When a sheet of Ti2N2ClBr [Pmm2] (3 layers) is calculated with r²SCAN+rVV10 (remark: doubtful), the ionization energy is 5.7 eV.
When an In₄GaAs₄Sb(112̄0) slab [R3m, #160] (8.6 Å thick layer) is calculated with GGA-PBEsol, the ionization energy is 4.8 eV.
When a sheet of WMoS₃Se [Pm, #6] (N = 2 layers) is calculated with HSE (remark: doubtful), the ionization energy is 6.0 eV.
When a sheet of BiSbSe₃ is calculated with GGA-PBE, the ionization energy is 5.6 eV.
When a neutral vacancy on the Se sublattice (V_Se) in a sheet of ordered AlSe₀.₅S₀.₅ (calculated in a cell of 36 atoms) is calculated with GGA-PBEsol (remark: doubtful), the ionization energy is 5.6 eV.
We ran r²SCAN+D3(BJ) on an InAgTe₂(100) slab [P4̄2₁m, #113] (3.7 Å thick layer) and found that its ionization energy is 5.2 eV.
When the (110) surface of CuInTe2 [I-42d] (8.9 Å film) is calculated with HSE03, the ionization energy is 5.2 eV.
When a diamond cubic Si(110) slab [Fd3̄m, #227] (slab thickness 15.4 Å, H-passivated) is calculated with optB88-vdW, the ionization energy is 4.9 eV.
We ran GGA-PBE on an ordered Sn₀.₅Si₀.₅O₂(100) slab [Pmn2₁, #31] (7.4 Å thick layer) and found that its ionization energy is 6.5 eV.
We ran r²SCAN+rVV10 on a sheet of Bi3SbSeSTe4 (remark: doubtful) and found that its ionization energy is 5.4 eV.
When a (11-20) film of ScYN2 (about 8 Å thick, with Bi for the outermost Sc) is calculated with GGA-PBEsol, the ionization energy is 3.2 eV.
We ran WC on a (110) film of ZnSe (thickness ≈ 12 Å, Te substituted for the outermost Se) and found that its ionization energy is 5.1 eV.